{"formula": "kesterite-type copper zinc tin sulfide", "case": "Ti on the Zn site (Ti(Zn)), on 1 of 5 sublattice sites", "xc": "r2SCAN0", "calculated widest DOS gap near the Fermi level EF [eV]": 1.353}
{"formula": "CaAl2SiO6", "sg": "Cc", "xc": "r2SCAN0", "calculated widest DOS gap near the Fermi level EF [eV]": 8.026, "calculated highest occupied to lowest unoccupied eigenvalue gap [eV]": 8.026}
{"formula": "tetragonal scheelite bismuth orthovanadate", "sg": "I4_1/a", "xc": "LDA", "calculated widest DOS gap near the Fermi level EF [eV]": 2.237, "calculated highest occupied to lowest unoccupied eigenvalue gap [eV]": 2.237}
{"formula": "Cd5HgSeTe5", "sg": "P3m1", "xc": "HSE06", "calculated widest DOS gap near the Fermi level EF [eV]": 0.890, "calculated highest occupied to lowest unoccupied eigenvalue gap [eV]": 0.890}